DFT results

[MACE-MPA-0 (machine-learned potential)] V3TaC4 (Pm-3m, no. 221): bulk modulus = 324 GPa